- SrRh4Ge6 (space group #121): r2SCAN meta-GGA calculated band gap 0.0 eV